Computed values

At the r2SCAN level, polar orthorhombic (Pca21) ZrO2 with Co on 3.12% of the cation sites and compensating vacancies on 1.56% of the O sites (stress-free, one quasi-random Zr31CoO63 cell, single domain, axis 1 the long one and 3 along the polarization as counted from fluorite) (remark: not checked against measurements) shows a stiffness matrix element C11 of 332 GPa, a stiffness matrix element C22 of 370 GPa, a stiffness matrix element C33 of 374 GPa, a stiffness matrix element C23 of 122 GPa, a stiffness matrix element C13 of 98 GPa and a stiffness matrix element C12 of 126 GPa. At the PBEsol level, Pca2₁ HfO$_{2}$ with Zr on 25% of cation sites, the dopants filling neighbouring cation planes one after another along b (0 GPa, relaxed Hf$_{24}$Zr$_{8}$O$_{64}$ supercell, single domain, 1-axis on the long axis, 3-axis on the polarization vector as defined from cubic fluorite) (remark: not checked against measurements) shows a stiffness matrix element C11 of 388 GPa, a stiffness matrix element C22 of 394 GPa, a stiffness matrix element C33 of 383 GPa, a stiffness matrix element C23 of 130 GPa, a stiffness matrix element C13 of 118 GPa and a stiffness matrix element C12 of 153 GPa. At the r2SCAN+rVV10 level, AlN (wurtzite), Ca content 16.7% and Zr content 16.7% of cation sites ((0001) film, +3% biaxial strain, one Al$_{32}$Ca$_{8}$Zr$_{8}$N$_{48}$ SQS, single-domain) (remark: not checked against measurements) shows a stiffness matrix element C11 of 242 GPa, a stiffness matrix element C12 of 112 GPa, a stiffness matrix element C13 of 106 GPa, a stiffness matrix element C33 of 171 GPa and a stiffness matrix element C44 of 97 GPa. According to LDA, GaN (wurtzite), Zn content 8.33% and Hf content 8.33% of cation sites ((0001) film, 0% biaxial strain, one Ga$_{40}$Zn$_{4}$Hf$_{4}$N$_{48}$ SQS, single-domain) (remark: not checked against measurements) has a stiffness matrix element C11 of 332 GPa, a stiffness matrix element C12 of 141 GPa, a stiffness matrix element C13 of 112 GPa, a stiffness matrix element C33 of 340 GPa and a stiffness matrix element C44 of 84 GPa. According to r2SCAN, polar orthorhombic (Pca21) ZrO$_{2}$ with Ti on 6.25% of the cation sites (cell and ions relaxed to zero stress, single Zr$_{30}$Ti$_{2}$O$_{64}$ SQS cell, single-domain state, 1 along the long axis, 3 along P measured from the fluorite phase) (remark: not checked against measurements) has a stiffness matrix element C11 of 279 GPa, a stiffness matrix element C22 of 364 GPa, a stiffness matrix element C33 of 364 GPa, a stiffness matrix element C23 of 109 GPa, a stiffness matrix element C13 of 67 GPa and a stiffness matrix element C12 of 95 GPa. According to HSE06, polar orthorhombic (Pca21) Hf$_{0.5}$Zr$_{0.5}$O$_{2}$ with Sc on 6.25% of the cation sites and F on 3.12% of the anion sites (cell and ions relaxed to zero stress, single Hf$_{15}$Zr$_{15}$Sc$_{2}$O$_{62}$F$_{2}$ SQS cell, single-domain state, 1 along the long axis, 3 along P measured from the fluorite phase) (remark: not checked against measurements) has a stiffness matrix element C11 of 360 GPa, a stiffness matrix element C22 of 403 GPa, a stiffness matrix element C33 of 400 GPa, a stiffness matrix element C23 of 130 GPa, a stiffness matrix element C13 of 100 GPa and a stiffness matrix element C12 of 136 GPa. According to HSE06, In-doped wurtzite Al$_{0.83}$Sc$_{0.17}$N with In on 4.17% of cation sites (fully relaxed, single Al$_{38}$Sc$_{8}$In$_{2}$N$_{48}$ SQS, single domain) (remark: not checked against measurements) has a stiffness matrix element C11 of 344 GPa, a stiffness matrix element C12 of 143 GPa, a stiffness matrix element C13 of 124 GPa, a stiffness matrix element C33 of 288 GPa and a stiffness matrix element C44 of 106 GPa. At the HSE06 level, polar orthorhombic (Pca21) HfO2 with C on 6.25% of the cation sites (stress-free, one quasi-random Hf30C2O64 cell, single domain, axis 1 the long one and 3 along the polarization as counted from fluorite) (remark: not checked against measurements) shows a stiffness matrix element C11 of 335 GPa, a stiffness matrix element C22 of 375 GPa, a stiffness matrix element C33 of 387 GPa, a stiffness matrix element C23 of 123 GPa, a stiffness matrix element C13 of 101 GPa and a stiffness matrix element C12 of 120 GPa. At the PBEsol level, polar orthorhombic (Pca21) ZrO2 with Sc on 6.25% of the cation sites and compensating vacancies on 1.56% of the O sites ((001) film at -3% biaxial strain, one quasi-random Zr30Sc2O63 cell, single domain, axis 1 the long one and 3 along the polarization as counted from fluorite) (remark: not checked against measurements) shows a stiffness matrix element C11 of 431 GPa, a stiffness matrix element C22 of 372 GPa, a stiffness matrix element C33 of 411 GPa, a stiffness matrix element C23 of 158 GPa, a stiffness matrix element C13 of 143 GPa and a stiffness matrix element C12 of 214 GPa. According to r2SCAN+rVV10, charge-compensated La/Ce co-doped polar orthorhombic HfO$_{2}$ (Pca2_1) with La on 6.25% and Ce on 3.12% of cation sites and vacancies on 1.56% of O sites (cell and ions relaxed to zero stress, single Hf$_{29}$La$_{2}$CeO$_{63}$ SQS cell, single-domain state, 1 along the long axis, 3 along P measured from the fluorite phase) (remark: not checked against measurements) has a stiffness matrix element C11 of 363 GPa, a stiffness matrix element C22 of 373 GPa, a stiffness matrix element C33 of 377 GPa, a stiffness matrix element C23 of 130 GPa, a stiffness matrix element C13 of 116 GPa and a stiffness matrix element C12 of 142 GPa. At the HSE06 level, GaN (wurtzite), Sr content 12.5% and Ti content 12.5% of cation sites (fully relaxed, single Ga$_{36}$Sr$_{6}$Ti$_{6}$N$_{48}$ SQS, single domain) (remark: not checked against measurements) shows a stiffness matrix element C11 of 265 GPa, a stiffness matrix element C12 of 124 GPa, a stiffness matrix element C13 of 100 GPa, a stiffness matrix element C33 of 276 GPa and a stiffness matrix element C44 of 72 GPa. According to LDA, cation-codoped polar orthorhombic Hf$_{0.5}$Zr$_{0.5}$O$_{2}$ containing Lu (6.25% of cation sites) and Ta (6.25% of cation sites) (cell and ions relaxed to zero stress, single Hf$_{14}$Zr$_{14}$Lu$_{2}$Ta$_{2}$O$_{64}$ SQS cell, single-domain state, 1 along the long axis, 3 along P measured from the fluorite phase) (remark: not checked against measurements) has a stiffness matrix element C11 of 410 GPa, a stiffness matrix element C22 of 402 GPa, a stiffness matrix element C33 of 383 GPa, a stiffness matrix element C23 of 136 GPa, a stiffness matrix element C13 of 131 GPa and a stiffness matrix element C12 of 167 GPa.